Simulation summary

Calculations on LuAlSi (Cmcm) ((001) top surface, current along [100], single crystal with fully diffuse surfaces) with r2SCAN + a Boltzmann size-effect model (remark: not checked against measurements; its bulk resistivity comes from a calculation that missed its lab check) yield a resistivity at 295 K for a film thickness of 5 nm of 20.3 μΩ-cm, a resistivity at 295 K for a film thickness of 10 nm of 15.7 μΩ-cm and a resistivity at 295 K for a film thickness of 20 nm of 13.1 μΩ-cm.
Calculations on LiIr3 (Imm2) (averaged over orientations, single crystal with fully diffuse surfaces) with r2SCAN + a Boltzmann size-effect model (remark: not checked against measurements; its bulk resistivity comes from a calculation that missed its lab check) yield a resistivity at 295 K for a film thickness of 5 nm of 25.3 μΩ-cm, a resistivity at 295 K for a film thickness of 10 nm of 20.7 μΩ-cm, a resistivity at 295 K for a film thickness of 20 nm of 18.4 μΩ-cm and a resistivity at 295 K for a film thickness of 50 nm of 17.1 μΩ-cm.
With r2SCAN + a Boltzmann size-effect model, we obtain for MoCo2B4 (Immm) ((011) top surface, current along [100], single crystal with fully diffuse surfaces) (remark: not checked against measurements; its bulk resistivity comes from a calculation that missed its lab check) a resistivity at 295 K for a film thickness of 5 nm of 25.3 μΩ-cm, a resistivity at 295 K for a film thickness of 10 nm of 18.1 μΩ-cm and a resistivity at 295 K for a film thickness of 20 nm of 14.2 μΩ-cm.
Calculations on Pd3Be (Cmcm) (averaged over orientations, single crystal with fully diffuse surfaces) with r2SCAN + a Boltzmann size-effect model (remark: not checked against measurements; its bulk resistivity comes from a calculation that missed its lab check) yield a resistivity at 295 K for a film thickness of 5 nm of 17.0 μΩ-cm, a resistivity at 295 K for a film thickness of 10 nm of 11.7 μΩ-cm, a resistivity at 295 K for a film thickness of 20 nm of 8.73 μΩ-cm and a resistivity at 295 K for a film thickness of 50 nm of 6.83 μΩ-cm.
Calculations on CaAg2 (Imma) ((110) top surface, current along [1-11], single crystal with fully diffuse surfaces) with r2SCAN + a Boltzmann size-effect model (remark: not checked against measurements; its bulk resistivity comes from a calculation that missed its lab check) yield a resistivity at 295 K for a film thickness of 5 nm of 26.8 μΩ-cm, a resistivity at 295 K for a film thickness of 10 nm of 18.1 μΩ-cm and a resistivity at 295 K for a film thickness of 20 nm of 13.2 μΩ-cm.